Calculated properties

PtAgCu2 (space group P4mm), cell parameters taken from NiAgCu2
functional: WC
average DOS within approximately ±0.2 eV of the Fermi level: 0.338 states/eV per atom
average Fermi velocity: 8.129 10⁵ m/s

SnGe2Se6 (space group C2/m)
functional: r²SCAN+rVV10
remark: doubtful: it relaxed to a cell whose proportions differ from the given one's by over 8%
average DOS within approximately ±0.2 eV of the Fermi level: 0.184 states/eV per atom
G_VRH: 17.61 GPa
Hill-averaged Young's modulus: 44.70 GPa
ν_H: 0.269

La3CoAl3Si2 (space group P-62m)
functional: DFT-LDA
average DOS within approximately ±0.2 eV of the Fermi level: 0.456 states/eV per atom

Zr2WSi6 (space group C222)
functional: PBEsol+SOC
average DOS within approximately ±0.2 eV of the Fermi level: 0.241 states/eV per atom

Mg2Er (space group Fd-3m)
functional: DFT (PBEsol)
remark: doubtful
average DOS within approximately ±0.2 eV of the Fermi level: 2.864 states/eV per atom
near-E_F spin polarization: -74.15 %

Pd3Ir3GeSi2 (space group P-6), cell parameters taken from Pd3Ni3GeSi2
functional: DFT-LDA
average DOS within approximately ±0.2 eV of the Fermi level: 0.600 states/eV per atom

TaNbMo8 (space group Cmmm)
functional: HSE06 hybrid DFT
average DOS within approximately ±0.2 eV of the Fermi level: 0.354 states/eV per atom

Y2LaSi6 (space group P6/mmm), cell parameters taken from Ca2LaSi6
functional: r2SCAN meta-GGA
remark: doubtful
average DOS within approximately ±0.2 eV of the Fermi level: 0.550 states/eV per atom

NbTiMo2 (space group Imm2), cell parameters taken from NbWMo2
functional: HSE06 hybrid DFT
average DOS within approximately ±0.2 eV of the Fermi level: 0.681 states/eV per atom
average Fermi velocity: 4.844 10⁵ m/s

L12 TaCo3, biaxial ε_∥ = +0.75%, (001) plane
functional: HSE06 hybrid DFT
average DOS within approximately ±0.2 eV of the Fermi level: 0.344 states/eV per atom
average Fermi velocity: 4.443 10⁵ m/s
E_strained − E_unstrained: 1.891 meV per atom
mean in-plane stress σ_∥ (positive = tensile): 3.398 GPa

LaYSnSe (space group R3m)
functional: HISS
average DOS within approximately ±0.2 eV of the Fermi level: 0.223 states/eV per atom
average Fermi velocity: 5.282 10⁵ m/s

Mn2Al (space group I4/mcm)
functional: HSE06 hybrid DFT
remark: not the ground state; doubtful
average DOS within approximately ±0.2 eV of the Fermi level: 0.581 states/eV per atom
elastic stiffness coefficient c11: 206.9 GPa
elastic stiffness coefficient c12: 181.6 GPa
elastic stiffness coefficient c13: 58.58 GPa
elastic stiffness coefficient c33: 343.1 GPa
elastic stiffness coefficient c44: 81.36 GPa

HfRh2Co (space group P4/mmm)
functional: PBEsol+SOC
average DOS within approximately ±0.2 eV of the Fermi level: 1.329 states/eV per atom
maximum local spin moment: 1.567 μB
magnitude of the largest atomic orbital magnetic moment: 0.124 μB

Ga7Al (space group P-6m2)
functional: HISS+SOC
average DOS within approximately ±0.2 eV of the Fermi level: 0.362 states/eV per atom

Zr2Si3C4Ge (space group R3m), at 6 gigapascals
functional: r2SCAN meta-GGA
average DOS within approximately ±0.2 eV of the Fermi level: 0.294 states/eV per atom

MgLaY (space group I4mm)
functional: DFT (PBEsol)
remark: doubtful: the average over energy may be far from the value at the Fermi level itself, and can even change the other way
average DOS within approximately ±0.2 eV of the Fermi level: 1.287 states/eV per atom

Si3C (space group P-3m1)
functional: TM
average DOS within approximately ±0.2 eV of the Fermi level: 0.227 states/eV per atom

IrAl3 (space group P2/c), cell parameters taken from AgAl3
functional: LAK
average DOS within approximately ±0.2 eV of the Fermi level: 0.379 states/eV per atom

Ta2Nb2VN5 (space group P-6m2)
functional: DFT-LDA
average DOS within approximately ±0.2 eV of the Fermi level: 0.115 states/eV per atom

LaCo2Ga2B (space group P4/mmm), [100], [001] shear strain component = +1.12%
functional: DFT (PBEsol)
average DOS within approximately ±0.2 eV of the Fermi level: 0.563 states/eV per atom
near-E_F spin polarization: 24.97 %
maximum local spin moment: 0.647 μB
E_strained − E_unstrained: 0.524 meV per atom
shear stress σ_s: 1.021 GPa

TaSi4C3Ge2 (space group Cm)
functional: DFT (PBEsol)
average DOS within approximately ±0.2 eV of the Fermi level: 0.311 states/eV per atom

HfCu2Zn (space group P4/mmm)
functional: r²SCAN+SOC
average DOS within approximately ±0.2 eV of the Fermi level: 0.760 states/eV per atom

ZrCu5Sb (space group P4/mmm)
functional: r2SCAN meta-GGA
average DOS within approximately ±0.2 eV of the Fermi level: 0.577 states/eV per atom

zinc diarsenide (space group P-3m1)
functional: DFT (PBEsol)
average DOS within approximately ±0.2 eV of the Fermi level: 0.353 states/eV per atom
average Fermi velocity: 9.030 10⁵ m/s

BaCaAu2Zn2 (space group P-3m1)
functional: DFT-LDA
average DOS within approximately ±0.2 eV of the Fermi level: 0.598 states/eV per atom

CoAlSi (space group P21/m), at 6 gigapascals
functional: MS-B86bl
average DOS within approximately ±0.2 eV of the Fermi level: 0.457 states/eV per atom

Rb2WOCl5 (space group I4mm)
functional: BLYP
average DOS within approximately ±0.2 eV of the Fermi level: 0.448 states/eV per atom

Ru3ZnAl4 (space group Pmmm)
functional: r²SCAN+SOC
average DOS within approximately ±0.2 eV of the Fermi level: 0.308 states/eV per atom

1T-vanadium diselenide, +2% [0001] uniaxial strain
functional: LDA (VWN)
average DOS within approximately ±0.2 eV of the Fermi level: 0.728 states/eV per atom
average Fermi velocity: 2.867 10⁵ m/s
near-E_F spin polarization: -0.03 %
maximum local spin moment: 0.443 μB

AlB4N3P2 (space group Cm)
functional: vdW-DF-cx
average DOS within approximately ±0.2 eV of the Fermi level: 0.161 states/eV per atom

RhTeS2 (space group C2/m), biaxial ε_∥ = +0.8%, (001) plane
functional: r2SCAN meta-GGA
average DOS within approximately ±0.2 eV of the Fermi level: 0.298 states/eV per atom
average Fermi velocity: 6.092 10⁵ m/s
E_strained − E_unstrained: 1.532 meV per atom
mean in-plane stress σ_∥ (positive = tensile): 1.391 GPa

Co2NiSn3 (space group C2/m), cell parameters taken from Co2NiAl3
functional: HISS+SOC
average DOS within approximately ±0.2 eV of the Fermi level: 0.297 states/eV per atom